{"formula": "gaseous BHFCl⁻", "case": "doublet, anion of: chlorofluoroborane", "xc": "ωB97X-D3(BJ)", "remark": "the ion is at best metastable", "Hirshfeld spin population on the F atom": 0.08, "Hirshfeld spin population on the Cl atom": 0.11}
{"formula": "gaseous GeHFCl2⁻", "case": "doublet, anion of: dichlorofluorogermane", "xc": "ωB97X-D3(BJ)", "Hirshfeld spin population on the F atom": 0.03, "Hirshfeld spin population on each Cl atom": 0.19}
{"formula": "gaseous AlHFCl⁺", "case": "doublet, cation of: chlorofluorohydridoaluminium", "xc": "ωB97X-D3(BJ)", "Hirshfeld spin population on the F atom": 0.01, "Hirshfeld spin population on the Cl atom": 0.42}